Computed values

We ran r²SCAN on Sc6Ni2Ge [Immm] and found that its states at the Fermi level per eV per atom of its element (Sc 3d) is 0.67, its states at the Fermi level per eV per atom of its element (Ni 3d) is 0.23, its states at the Fermi level per eV per atom of its element (Ge 4s) is 0.018 and its states at the Fermi level per eV per atom of its element (Ge 4p) is 0.11.